First-principles data

## SrAg2Ge2 (I4/mmm), neutral Ag-on-Sr antisite, 25-atom cell
DFT (PBEsol) results
DOS near E_F (about ±0.4 eV): 0.354 states/eV per atom

## SnMgSb2 (R3m, no. 160), point defect Bi_Sn, 1 out of 7
MS2 results
remark: doubtful: it includes the strain energy of another functional's geometry
substitutional energy: 0.59 eV

## monoclinic Ga2S3(010) slab (Cc, no. 9), film thickness 6.4 Å
HSE06@PBE results
electron affinity χ: 3.65 eV

## Ni2BaP2(101) slab (I4/mmm, no. 139), film thickness 11.3 Å
DFT (PBE) results
DOS near E_F (about ±0.2 eV): 0.680 states/eV per atom